- Ba3SnN (Pm-3m): vdW-DF2 electronic density of states near the Fermi level (within about 0.2 eV) 1.552 states/eV per atom, arithmetic mean of the Voigt and Reuss shear moduli 13.45 GPa, Young's modulus E in the Hill approximation 35.36 GPa, elastic modulus C11 42.43 GPa, elastic modulus C12 26.31 GPa, elastic modulus C44 18.97 GPa
- In4Te3 (R-3m), with the lattice vectors of Bi4Te3: mTASK electronic density of states near the Fermi level (within about 0.2 eV) 0.393 states/eV per atom
- CoPt3 (I4/mmm): r2SCAN electronic density of states near the Fermi level (within about 0.2 eV) 1.011 states/eV per atom, mean carrier speed at the Fermi energy 3.210 10⁵ m/s, spin polarization near the Fermi level -30.39 %, largest local magnetic moment (spin contribution) 2.207 μB [measured: CoPt3 (Cu3Au type, Pm-3m): ordered moment = 1.64 μB (for Co, atomically ordered)]
- TiAu4 (I4/m), (110) plane strained biaxially by +2.4%, remaining dimensions unchanged: PBEsol (remark: doubtful: the average over energy may be far from the value at the Fermi level itself, and can even change the other way) electronic density of states near the Fermi level (within about 0.2 eV) 0.729 states/eV per atom
- NiAuIn (Imma): LDA (VWN) electronic density of states near the Fermi level (within about 0.2 eV) 0.467 states/eV per atom
- CaY2Pt3 (P4/mmm), on the lattice of CaSc2Pt3: HSE06 electronic density of states near the Fermi level (within about 0.2 eV) 0.381 states/eV per atom
- CaRh2InSi (I4mm), at 5 GPa: r2SCAN electronic density of states near the Fermi level (within about 0.2 eV) 0.394 states/eV per atom
- LaGaSi2 (P-3m1), with the lattice vectors of LaAlSi2: r2SCAN electronic density of states near the Fermi level (within about 0.2 eV) 0.377 states/eV per atom
- AlPd2 (I4/mmm), with the lattice vectors of AlAu2: r2SCAN electronic density of states near the Fermi level (within about 0.2 eV) 0.411 states/eV per atom, mean carrier speed at the Fermi energy 7.513 10⁵ m/s
- Y2PdSn (Amm2), with the lattice vectors of Y2PdGe: SCAN electronic density of states near the Fermi level (within about 0.2 eV) 0.535 states/eV per atom, mean carrier speed at the Fermi energy 3.508 10⁵ m/s
- Ta2W4Mo (R-3m): HSE06 electronic density of states near the Fermi level (within about 0.2 eV) 0.295 states/eV per atom, arithmetic mean of the Voigt and Reuss shear moduli 134.6 GPa, Young's modulus E in the Hill approximation 349.5 GPa, elastic modulus C11 461.0 GPa, elastic modulus C12 193.5 GPa, elastic modulus C13 217.8 GPa
- Au3Pd2 (I4/mmm): LDA (remark: doubtful) electronic density of states near the Fermi level (within about 0.2 eV) 0.491 states/eV per atom
- CaMgAu2Si (I-4m2), with the lattice vectors of CaMgAu2Al: PBEsol+D3 electronic density of states near the Fermi level (within about 0.2 eV) 0.525 states/eV per atom
- NbRh3Ge2 (P4/mmm): LDA electronic density of states near the Fermi level (within about 0.2 eV) 0.858 states/eV per atom
- FePt5 (Cmmm): HSE06 electronic density of states near the Fermi level (within about 0.2 eV) 0.364 states/eV per atom, spin polarization near the Fermi level -29.52 %, largest local magnetic moment (spin contribution) 3.804 μB
- Ga3AlN3As (P3m1), shear strain of +1.2% between the [1-100] and [11-20] directions: HISS+SOC electronic density of states near the Fermi level (within about 0.2 eV) 0.054 states/eV per atom, strain energy Es 0.462 meV/atom, shear stress τ 1.008 GPa
- WAg2Cu (P4/mmm): r2SCAN (remark: doubtful) electronic density of states near the Fermi level (within about 0.2 eV) 0.558 states/eV per atom, mean carrier speed at the Fermi energy 4.487 10⁵ m/s, direction-averaged Drude plasma frequency 5.837 eV, bare in-plane plasma frequency ωp,ab 6.451 eV
- Mg3Au4Al (P4/mmm): mBEEF electronic density of states near the Fermi level (within about 0.2 eV) 0.275 states/eV per atom
- NiW3B4 (Cm), +1.8% shear strain between [100] and [010]: PBEsol electronic density of states near the Fermi level (within about 0.2 eV) 0.387 states/eV per atom, strain energy Es 1.868 meV/atom, shear stress τ 3.364 GPa
- BaSrCu2Zn2 (P-3m1): LDA (remark: doubtful) electronic density of states near the Fermi level (within about 0.2 eV) 0.590 states/eV per atom
- TaAl3 (Pm-3m): LDA electronic density of states near the Fermi level (within about 0.2 eV) 0.553 states/eV per atom, mean carrier speed at the Fermi energy 5.654 10⁵ m/s
- SnGe3 (R3m), +1.5% biaxial strain in the (0001) plane, other dimensions held: r2SCAN electronic density of states near the Fermi level (within about 0.2 eV) 0.049 states/eV per atom, strain energy Es 4.781 meV/atom, average of the two in-plane principal stresses (tension taken as positive) 2.127 GPa
- Hf2CCd (R3m), with the lattice vectors of Hf2CSn: HSE06 electronic density of states near the Fermi level (within about 0.2 eV) 0.441 states/eV per atom, mean carrier speed at the Fermi energy 4.708 10⁵ m/s
- Ge3C (R3m), ε_[11-20] = -2.25%, uniaxial: HISS electronic density of states near the Fermi level (within about 0.2 eV) 0.057 states/eV per atom
- Hf2ZrMoC4 (Pmmm), on the lattice of Ti2ZrMoC4: PBEsol electronic density of states near the Fermi level (within about 0.2 eV) 0.340 states/eV per atom
- Cu3Si2 (R-3m), shear strain of +1.12% between the [0001] and [1-100] directions: optB88-vdW electronic density of states near the Fermi level (within about 0.2 eV) 0.270 states/eV per atom
- beta-Sn, (110) plane strained biaxially by +2%: PBEsol electronic density of states near the Fermi level (within about 0.2 eV) 0.487 states/eV per atom, mean carrier speed at the Fermi energy 12.35 10⁵ m/s, direction-averaged Drude plasma frequency 8.894 eV, ρ0λ averaged over transport directions 8.592 10⁻¹⁶ Ω m², strain energy Es 6.470 meV/atom, average of the two in-plane principal stresses (tension taken as positive) 1.909 GPa
- Nb4GaSi (I422), on the lattice of Zr4GaSi: r2SCAN electronic density of states near the Fermi level (within about 0.2 eV) 0.739 states/eV per atom
- Cu3Co (R-3m): r2SCAN electronic density of states near the Fermi level (within about 0.2 eV) 0.537 states/eV per atom, mean carrier speed at the Fermi energy 5.415 10⁵ m/s, spin polarization near the Fermi level -43.89 %, largest local magnetic moment (spin contribution) 1.907 μB
- Nd2AuZnSi2 (P-6m2), at 4 GPa: WC electronic density of states near the Fermi level (within about 0.2 eV) 1.564 states/eV per atom, spin polarization near the Fermi level 85.69 %, largest local magnetic moment (spin contribution) 3.590 μB
- CrB4 (Immm), ε_[100] = +0.8%, uniaxial: PBEsol electronic density of states near the Fermi level (within about 0.2 eV) 0.110 states/eV per atom, strain energy Es 0.672 meV/atom, stress along the uniaxial loading direction (positive for tension) 3.518 GPa
- Na2NiZnO4 (P2/m), +2.4% uniaxial deformation along [100], cell otherwise fixed: r2SCAN+rVV10 electronic density of states near the Fermi level (within about 0.2 eV) 0.241 states/eV per atom, strain energy Es 4.121 meV/atom, stress along the uniaxial loading direction (positive for tension) 5.468 GPa